| Crystal | Symmetry | System | Method | Remark | Result |
|---|---|---|---|---|---|
| rock-salt TaC | Fm-3m | (001) surface, 6.7 Å film | rev-vdW-DF2 | - | DOS within ~0.2 eV of E_F 0.348 states/eV per atom |
| BaRhIrSn₂ | I-4m2 | (1 0 0)-oriented surface, slab thickness = 8.9 Å | DFT-PBEsol | - | DOS within ~0.2 eV of E_F 0.476 states/eV per atom |
| IrCoCuAl | - | thin film exposing the (110) face, around 8 Å in thickness | DFT (LDA) | - | DOS within ~0.2 eV of E_F 1.133 states/eV per atom; spin polarization around the Fermi energy -58.55 %; highest spin magnetic moment among all atomic sites 1.329 μB |
| CaAu2GaGe | P4/nmm | (100) surface, 8.6 Å film | DFT-r2SCAN | doubtful | DOS within ~0.2 eV of E_F 0.462 states/eV per atom |
| ZrPd₂Zn₂ | P4/mbm | (1 0 0)-oriented surface, slab thickness = 11.0 Å | DFT-PBEsol | - | DOS within ~0.2 eV of E_F 0.694 states/eV per atom |
| Au2AgIn | I-4m2 | - | DFT-HSE06 | - | DOS within ~0.2 eV of E_F 0.255 states/eV per atom; mean Fermi speed 12.57 10⁵ m/s |
| Ru2Ni2Cu | I4/mmm | (110) surface, 7.4 Å film | DFT-PBEsol | - | DOS within ~0.2 eV of E_F 1.181 states/eV per atom |
| PtPd₂Al | I4/mcm | (1 0 1)-oriented surface, slab thickness = 6.7 Å | DFT-PBEsol | - | DOS within ~0.2 eV of E_F 0.673 states/eV per atom |
| Nb₃IrPt₂ | P4/mmm | (1 0 1)-oriented surface, slab thickness = 8.2 Å | DFT-PBEsol | - | DOS within ~0.2 eV of E_F 0.915 states/eV per atom |
| SrCuIn3 | I4mm | (100) surface, 4.5 Å film | r2SCAN+SOC | - | DOS within ~0.2 eV of E_F 0.762 states/eV per atom |
| neptunium monoarsenide | Fm-3m | (0 0 1)-oriented surface, slab thickness = 11.4 Å | DFT (LDA) | - | DOS within ~0.2 eV of E_F 4.310 states/eV per atom; spin polarization around the Fermi energy 92.76 %; highest spin magnetic moment among all atomic sites 3.622 μB |
| ZrNbSb | Pnma | (100) surface, 7.3 Å film | DFT-PBEsol | - | DOS within ~0.2 eV of E_F 0.893 states/eV per atom |
| Au₂Sb | P6₃/mmc | - | r2SCAN+SOC | - | DOS within ~0.2 eV of E_F 0.325 states/eV per atom |
| UPtGe | Imm2 | - | DFT-HSE06 | - | DOS within ~0.2 eV of E_F 0.400 states/eV per atom; spin polarization around the Fermi energy 3.27 %; highest spin magnetic moment among all atomic sites 2.012 μB |
| MnFe₄PtNi₄ | P4mm | (1 1 0)-oriented surface, slab thickness = 7.2 Å | DFT-r2SCAN | - | DOS within ~0.2 eV of E_F 0.769 states/eV per atom; spin polarization around the Fermi energy -58.21 %; highest spin magnetic moment among all atomic sites 4.318 μB |
| Ga₂Al₃ | R-3m | - | MGGAC | - | DOS within ~0.2 eV of E_F 0.343 states/eV per atom |
| MnAg₃S₄ | I-42m | (1 0 0)-oriented surface, slab thickness = 11.2 Å | DFT-r2SCAN | - | DOS within ~0.2 eV of E_F 0.300 states/eV per atom; spin polarization around the Fermi energy 87.32 %; highest spin magnetic moment among all atomic sites 2.999 μB |
| TiFe2Rh | - | (110) film, about 8 Å thick, with Os for the outermost Fe | PBEsol+SOC | - | DOS within ~0.2 eV of E_F 0.975 states/eV per atom; highest spin magnetic moment among all atomic sites 2.629 μB; max. abs. orbital moment on a single atom 0.077 μB |
| L12 MnPt₃ | - | (3 1 1)-oriented surface, slab thickness = 5.8 Å | DFT-HSE06 | - | DOS within ~0.2 eV of E_F 0.440 states/eV per atom; spin polarization around the Fermi energy -4.45 %; highest spin magnetic moment among all atomic sites 4.440 μB |
| In₂AsSb | P4/nmm | (1 0 0)-oriented surface, slab thickness = 11.3 Å | DFT-HSE06 | - | DOS within ~0.2 eV of E_F 0.358 states/eV per atom |
| ScZrN₂ | R-3m | (11-20)-oriented surface, slab thickness = 9.6 Å | HSE12s | doubtful | DOS within ~0.2 eV of E_F 0.326 states/eV per atom |
| RhNi2Zn3 | P4/mmm | - | DFT-r2SCAN | - | DOS within ~0.2 eV of E_F 0.331 states/eV per atom |
| Hf₄ZnAlN₂ | P-6m2 | (11-20)-oriented surface, slab thickness = 6.4 Å | DFT-r2SCAN | - | DOS within ~0.2 eV of E_F 0.534 states/eV per atom |
| Ti₃Ir | Immm | (0 1 0)-oriented surface, slab thickness = 8.8 Å | DFT (LDA) | - | DOS within ~0.2 eV of E_F 1.369 states/eV per atom |
| ZrCo₄Ge₆ | I-42m | (0 0 1)-oriented surface, slab thickness = 8.5 Å | r2SCAN+rVV10 | - | DOS within ~0.2 eV of E_F 0.497 states/eV per atom |
| Hf₄TiN₅ | I4/m | - | DFT-r2SCAN | - | DOS within ~0.2 eV of E_F 0.359 states/eV per atom |
| Ti₂NbSi₆ | C222 | (0 0 1)-oriented surface, slab thickness = 19.7 Å | DFT (LDA) | - | DOS within ~0.2 eV of E_F 0.463 states/eV per atom |
| SrMgAu₅ | I-4m2 | (1 0 0)-oriented surface, slab thickness = 14.3 Å | HSE12 | - | DOS within ~0.2 eV of E_F 0.205 states/eV per atom |
| rock-salt ScAs | Fm-3m | - | DFT-HSE06 | - | DOS within ~0.2 eV of E_F 0.084 states/eV per atom |
| IrCo₂Pt | R-3m | (11-20)-oriented surface, slab thickness = 7.9 Å | DFT-HSE06 | - | DOS within ~0.2 eV of E_F 0.217 states/eV per atom; spin polarization around the Fermi energy 7.85 %; highest spin magnetic moment among all atomic sites 2.366 μB |
| Sr₄AuGa | P4/mmm | (1 1 0)-oriented surface, slab thickness = 5.4 Å | WC | - | DOS within ~0.2 eV of E_F 0.802 states/eV per atom |
| LaZn₄ | Cmcm | (1 1 0)-oriented surface, slab thickness = 21.3 Å | DFT-HSE06 | doubtful | DOS within ~0.2 eV of E_F 0.462 states/eV per atom |